DFT results

| Formula | Symmetry | System | Theory | Remark | Result |
|---|---|---|---|---|---|
| NiCs2H5 | P4/mmm | - | r2SCAN+rVV10 | - | density of states within about 0.4 eV of the Fermi level 0.112 states/eV per atom |
| Pd5Ni2 | C2/m | - | optPBE-vdW | - | density of states within about 0.2 eV of the Fermi level 1.666 states/eV per atom; spin polarisation near the Fermi level -63.20 %; largest spin moment on one atom 0.876 μB |
| MgSr2BaTe4 | P2/m | - | MACE-MPA-0 (machine-learned potential) | without LO-TO splitting | top optical phonon 163 cm-1 |
| Ti3V3MoCo | R3 | - | PBEsol | - | volume 14.0 Å³/atom |
| PtAgCsF6 | P312 | - | r2SCAN | - | density 4.806 g/cm³; mean distance to the nearest neighbour 2.124 Å; lattice constant a 6.036 Å; lattice constant c 6.021 Å; mean distance from the Cs site to its 6 nearest neighbours 2.970 Å |
| AlRb3F6 | I4/mmm | - | PET-MAD-S 1.6 (machine-learned potential) | - | lowest optical phonon at the zone centre (negative if imaginary) -125.3 cm⁻¹ |
| GaPu | I4/mmm | uniaxially strained by +0.75% along [110] | LDA | doubtful: it relaxed to a cell whose proportions differ from the given one's by over 8% | volume 18.7 Å³/atom |
| C7H6N4Se3 | P-1 | - | HSE06+D3 | - | volume 13.5 Å³/atom |